Calculated properties

Q: What does r²SCAN+rVV10 give for the reaction MoO2Cl2 → MoO2Cl* + Cl* (dissociative adsorption) on bare MgO(100) (1.41 nm² cell)?
A: The zero-point correction to the adsorption energy before reaction is 0.03 eV.